{"compound": "Hg3Se2Te", "space_group": "P31m, trigonal", "method": "Stillinger-Weber (force field)", "volume [Å³/atom]": 29.9}
{"compound": "Co5Ni3Ru2", "space_group": "P3m1, trigonal", "method": "HSE06 hybrid DFT", "density of states within about 0.4 eV of the Fermi level [states/eV per atom]": 0.431, "spin polarisation near the Fermi level [%]": -36.44, "largest spin moment on one atom [μB]": 2.177}
{"compound": "SnSi4Ge5", "space_group": "R3m", "method": "r2SCAN meta-GGA", "density of states within about 0.4 eV of the Fermi level [states/eV per atom]": 0.054}
{"compound": "TiCu3S4", "space_group": "I-42m", "system": "neutral Ti vacancy, 32-atom cell, from the pure elements", "method": "optPBE-vdW", "remark": "doubtful: it includes the strain energy of another functional's geometry", "formation energy [eV]": 5.38}